DFT results

[DFT-PBE] ordered Bi2Te2.5S0.5, 2D sheet: mean nearest-neighbour (NN) spacing = 3.008 Å, distance between the outermost atomic planes = 7.681 Å, cell parameter a = 4.358 Å, unit-cell edge length b = 7.545 Å, mean separation ⟨d⟩ between tellurium and its 3 closest neighbors = 3.146 Å, mean separation ⟨d⟩ between sulfur and its 3 closest neighbors = 2.783 Å
[GLLB-SC] monoclinic ordered WS0.5Se1.5 [P21/m, #11]: calculated bandgap = 1.30 eV
[SevenNet-0+D3(BJ) (machine-learned potential)] orthorhombic I2 La1 O2 Y1 [Imma, #74], 2D sheet, layer count 1: ΔH_f = -2.94 eV atom⁻¹
[SevenNet-0 (machine-learned potential)] rhombohedral Al2 La1 O6 Y1 [R32, #155]: volume per atom = 10.8 Å³/atom
[DFT-PBE] AgAl6 [C2/m], Mg substituting for Ag, 1 in 4 (remark: doubtful: it includes the strain energy of another functional's geometry): substitution energy E_sub = 0.03 eV
[PBE+D4] zinc oxide, (10-10) slab, ~8 Å thick, outermost O replaced by S (remark: doubtful): work function φ = 4.97 eV
[DFT-PBEsol] monoclinic Co1 Ge1 Ni3 Si3 [Pm, #6]: volume per atom = 12.0 Å³/atom
[optB86b-vdW] monoclinic ordered GeS0.5Se0.5 [P21/m, #11]: ΔH_f = -0.36 eV atom⁻¹
[DFT (LDA)] rhombohedral cadmium chloride [R-3m, #166], 2D sheet, N = 4 layers: ionization energy = 8.10 eV
[DFT (LDA)] rhombohedral Bi2 Mg1 O6 Ti1 [R3, #146]: cell parameter a = 5.523 Å, unit cell dimension c = 13.64 Å
[EAM (force field)] orthorhombic ordered W0.5Mo0.5 (010) [Cmmm, #65], slab thickness = 11.1 Å: surface energy σ = 2.38 J/m^2
[DFT-PBEsol] Mn4Co3NiAl4Si4 [P-43m] (remark: doubtful): density of electronic states g(E) within roughly 0.4 eV on either side of the Fermi level = 0.582 states/eV per atom
[PBE+D3(BJ)] monoclinic As4 Cs1 O8 Rb3 [Pm, #6] (remark: doubtful): direction-averaged hole mass m_h (harmonic mean) = 3.362 m₀
[DFT-PBE] hexagonal niobium carbide (0001) [P63/mmc, #194], slab thickness = 6.7 Å: work function φ = 3.52 eV [lab value: NbC (Fm-3m): work function 4.02 eV (298 K)]
[DFT (LDA)] Ba2CaIrO6 [Fm-3m], Sr substituting for Ba, 1 in 6: substitution energy E_sub = 0.25 eV
[DFT-r2SCAN] monoclinic B2 Co1 Ni1 (001) [P21/m, #11], slab thickness = 16.0 Å: density of electronic states g(E) within roughly 0.2 eV on either side of the Fermi level = 0.453 states/eV per atom